DFT results

formula, symmetry, theory, remark, ΔH_mix relative to PdPtGe2 (Pmc21) and PdPtSi2 (Pmc21) [meV atom⁻¹]
monoclinic Pd2Pt2Si3Ge, No. 6, LAK, doubtful: it includes the strain energy of another functional's geometry, 3.474